DFT results

Compound, Symmetry, System, Method, Remark, Result, measured
silicon clathrate VIII, -, -, PBE, -, lattice parameter along the a axis 10.10 Å; density 2.081 g/cm3; mean nearest-neighbour (NN) spacing 2.357 Å; shortest Si nearest-neighbour distance 2.351 Å; longest Si–neighbour distance in the first coordination sphere 2.415 Å, "Si (diamond type, Fd-3m): density = 2.33 g/cm³"
BaSnHf2O6, Amm2, -, PBEsol, doubtful: it includes the strain energy of another functional's geometry, formation energy -3.04 eV atom⁻¹, -
CdHgBr2I2, P-4m2, +0.5% uniaxial strain along [110], PBE+D3(BJ), -, average volume per atom 36.7 A^3/atom, -
monoclinic indium(III) arsenide (InAs), C2/m, same cell size and shape as InSb, r2SCAN, -, DOS within ~0.2 eV of EF 0.606 states/eV per atom; Fermi velocity averaged over the Fermi surface 8.963 10⁵ m/s, -
VSnS4, -, "sheet, +2% uniaxial strain in its plane, at right angles to a shortest lattice vector", PBEsol, -, lattice parameter along the a axis 3.379 Å; lattice parameter b 6.346 Å; mean nearest-neighbour (NN) spacing 2.401 Å; thickness d from the bottommost to the topmost atom 2.843 Å; shortest S nearest-neighbour distance 2.365 Å; longest S–neighbour distance in the first coordination sphere 2.609 Å, -
orthorhombic tantalum niobium titanium silicide (Ta2NbTiSi4), Pmm2, -, PET-OMAD-S (machine-learned potential), -, Hill shear modulus 67.70 GPa; Young's modulus E in the Hill approximation 178.8 GPa; polycrystalline Poisson's ratio ν (Hill average) 0.321; longitudinal wave speed cL in a polycrystal 5.556 km s⁻¹; aggregate shear-wave velocity VS 2.855 km s⁻¹; ΘD (elastic) 382.9 K, -
Ge4SeS3, Pm, -, PBEsol, -, effective mass of electrons 0.25 m_0, -
RbK2Co2O4, F222, -, PBE+U, -, net spin moment 0.00 Bohr magnetons per atom, -